## Sc5Rh6Au in Immm
DFT (r2SCAN) results
occupation n_3d per Sc atom: 1.8
occupied Sc 3d band centre relative to E_F: -2.52 eV
occupation n_4d per Rh atom: 8.5
occupied Rh 4d band centre relative to E_F: -2.45 eV
occupation n_5d per Au atom: 9.6
occupied Au 5d band centre relative to E_F: -4.66 eV

## ScTi2Fe3 in P4/mmm
DFT (r2SCAN) results
incompressibility: 90 GPa

## RbKNp2Cl8 in P-1
r2SCAN+U results
Np spin moment magnitude (with SOC): 3.55 μB
total spin moment M_spin with spin–orbit coupling (SOC): 7.76 μB per formula unit

## Sr2MgAu3Ge4 in P-4m2
DFT (r2SCAN) results
resistivity–mean free path product along the worst axis: 40.1 ×10⁻¹⁶ Ω m²